Compound	Space group	Functional	Sommerfeld constant γ from r2SCAN [mJ/(mol K²)]
L12 TiAl3	Pm-3m	r2SCAN with the coupling to phonons	6.54